First-principles data

| formula | space group | theory | volume per atom [Å3/atom] |
|---|---|---|---|
| trigonal Zn2InPS2 | P3m1, no. 156 | r²SCAN+rVV10 | 22 |
| hexagonal InTa7O19 | P-6c2, no. 188 | HSE06 hybrid DFT | 12 |
| LiWOF4 | P4/n | r²SCAN+U | 13 |
| tetragonal Mg6As3P | P42/nmc, no. 137 | r²SCAN+rVV10 | 23 |